Calculated properties

r²SCAN predicts that GaP (F-43m) with Si on 1.56% of the Ga sites (3.9×10²⁰ cm⁻³) (periodic array of neutral dopants, at the undoped r2SCAN lattice, no spin-orbit coupling) (remark: the same calculation in HSE06 missed its lab check; the sampled k-points may miss some valleys) has an E_F − E_VBM of 1.939 eV, an electron optical effective mass of 0.416 m₀ and a bare plasma energy of 1.13 eV.
LAK on r2SCAN geometries gives InGaZnO4 (R3m) with Br on 1.56% of the O sites (7.7×10²⁰ cm⁻³) (crystal with Ga and Zn in separate layers, periodic array of neutral dopants, site beside 1 Ga and 3 Zn, at the undoped r2SCAN lattice, no spin-orbit coupling) (remark: the same calculation in HSE06 missed its lab check) an E_F − E_VBM of 3.043 eV, an absorption-edge blueshift of 1.073 eV, an electron optical effective mass of 0.389 m₀ and a bare plasma energy of 1.65 eV.
r²SCAN gives Si3Ge:Bi (P-4m2, [Bi] = 3.8×10²⁰ cm⁻³, 3.12% of Ge sites) (ordered alloy, periodic dopants in charge state q = 0, undoped lattice parameters from r2SCAN, w/o SOC) (remark: the same calculation in HSE06 missed its lab check; the Fermi level is uncertain; the sampled k-points may miss some valleys) an E_F − E_VBM of 0.768 eV.
LAK on r2SCAN geometries gives Si3Ge:Bi (P-4m2, [Bi] = 3.8×10²⁰ cm⁻³, 1.04% of Si sites) (ordered alloy, periodic neutral dopants, 2Si+2Ge neighbor site, undoped r2SCAN lattice parameters, site sym. mm2, w/o SOC) (remark: the same calculation in HSE06 missed its lab check; another form is close in energy, and other methods may prefer it; the sampled k-points may miss some valleys) an E_F − E_VBM of 1.159 eV, an electron optical effective mass of 0.463 m₀ and a bare plasma energy of 1.06 eV.
r²SCAN predicts that rutile GeO2 (P42/mnm) with H on 1.04% of the O sites (7.5×10²⁰ cm⁻³) (periodic array of neutral dopants, at the undoped r2SCAN lattice, no spin-orbit coupling) (remark: the same calculation in HSE06 missed its lab check; the Fermi level is uncertain) has an E_F − E_VBM of 3.281 eV and an absorption-edge blueshift of 0.980 eV.
r²SCAN gives Zn2SnO4 (P4122) with Cl/(Cl+O) = 1.56% (7.7×10²⁰ cm⁻³) (periodic array of neutral dopants, site beside 3 Zn and 1 Sn, at the undoped r2SCAN lattice, no spin-orbit coupling) (remark: the same calculation in HSE06 missed its lab check) an E_F − E_VBM of 2.984 eV, an absorption-edge blueshift of 0.974 eV, an electron optical effective mass of 0.402 m₀ and a bare plasma energy of 1.63 eV.
HSE06 on r2SCAN geometries predicts that GaSb (F-43m) with Te on 6.25% of the Sb sites (1.1×10²¹ cm⁻³) (periodic array of neutral dopants, at the undoped r2SCAN+rVV10 lattice, no spin-orbit coupling) (remark: this method missed its lab check; the sampled k-points may miss some valleys) has an E_F − E_VBM of 1.461 eV, an absorption-edge blueshift of 0.671 eV, an electron optical effective mass of 0.206 m₀ and a bare plasma energy of 2.71 eV.
r²SCAN gives Si_Ga-substituted α-Ga2O3 (R-3c) at an Si fraction of 1.56% on the Ga site, 6.5×10²⁰ cm⁻³ (non-SOC calculation, ordered array of neutral impurities, host at its undoped r2SCAN lattice constants) (remark: the same calculation in HSE06 missed its lab check) an E_F − E_VBM of 4.364 eV, an electron optical effective mass of 0.375 m₀ and a bare plasma energy of 1.54 eV.
r²SCAN gives GaAlAs2:Te (P-4m2, 6.25% of As sites, [Te] = 1.4×10²¹ cm⁻³) (ordered alloy, periodic dopants in charge state q = 0, undoped lattice parameters from r2SCAN, w/o SOC) (remark: the same calculation in HSE06 missed its lab check; the sampled k-points may miss some valleys) an E_F − E_VBM of 2.017 eV, an absorption-edge blueshift of 0.521 eV, an electron optical effective mass of 0.370 m₀ and a bare plasma energy of 2.26 eV.
LAK on r2SCAN geometries predicts that Sn-doped InN (P63mc, 2.78% of In sites substituted, 8.9×10²⁰ cm⁻³) (non-SOC calculation, ordered array of neutral impurities, host at its undoped r2SCAN lattice constants) (remark: the same calculation in HSE06 missed its lab check) has an E_F − E_VBM of 1.824 eV, an absorption-edge blueshift of 1.632 eV, an electron optical effective mass of 0.414 m₀ and a bare plasma energy of 1.72 eV.
LAK on r2SCAN geometries gives BAs (F-43m) with a substitutional tin concentration of 1.1×10²¹ cm⁻³ (3.12% of the boron sublattice) (non-SOC calculation, ordered array of neutral impurities, host at its undoped r2SCAN lattice constants) (remark: the same calculation in HSE06 missed its lab check) an E_F − E_VBM of 1.851 eV, an electron optical effective mass of 0.392 m₀ and a bare plasma energy of 2.00 eV.
HSE06 on r2SCAN geometries predicts that α-Ga2O3 (R-3c) with Ta on 6.25% of the Ga sites (2.6×10²¹ cm⁻³) (periodic array of neutral dopants, at the undoped r2SCAN lattice, no spin-orbit coupling) (remark: this method missed its lab check; dopant states pin the Fermi level, so the carrier count is an estimate) has an E_F − E_VBM of 5.308 eV.
HSE06 on r2SCAN geometries predicts that C-doped InN (P63mc, 2.78% of In sites substituted, 8.9×10²⁰ cm⁻³) (periodic array of neutral dopants, undoped r2SCAN lattice, site symmetry m, no SOC) (remark: this method missed its lab check) has an E_F − E_VBM of 2.015 eV, an absorption-edge blueshift of 1.525 eV, an electron optical effective mass of 0.427 m₀ and a bare plasma energy of 1.70 eV.
HSE06 on r2SCAN geometries predicts that Ga-doped MgZnO2 (Pmc2₁), 6.25% Ga_Zn, 1.3×10²¹ cm⁻³ (ordered alloy, periodic dopants in charge state q = 0, undoped lattice parameters from r2SCAN, w/o SOC) (remark: this method missed its lab check) has an E_F − E_VBM of 4.769 eV, an absorption-edge blueshift of 0.939 eV, an electron optical effective mass of 0.473 m₀ and a bare plasma energy of 1.96 eV.
TASK on r2SCAN geometries gives InGaZnO4 (R3m) with [F_O] = 4.9×10²⁰ cm⁻³ (1% of all O sites) (separate Ga and Zn layers, neutral dopants (periodic supercell), site neighbored by 1 Ga and 3 Zn, pristine r2SCAN lattice, site symmetry 3m, spin-orbit coupling excluded) (remark: the same calculation in HSE06 missed its lab check; another form is close in energy, and other methods may prefer it) an E_F − E_VBM of 3.361 eV, an absorption-edge blueshift of 0.699 eV, an electron optical effective mass of 0.369 m₀ and a bare plasma energy of 1.35 eV.
LAK on r2SCAN geometries predicts that bulk InSb (F-43m) in which 6.25% of the antimony sites are occupied by tellurium (impurity density 9.0×10²⁰ cm⁻³) (regular array of uncharged dopant atoms, r2SCAN+rVV10-optimized cell of the undoped host, spin-orbit effects omitted) (remark: the same calculation in HSE06 missed its lab check; the sampled k-points may miss some valleys) has an E_F − E_VBM of 1.343 eV, an absorption-edge blueshift of 1.067 eV, an electron optical effective mass of 0.215 m₀ and a bare plasma energy of 2.40 eV.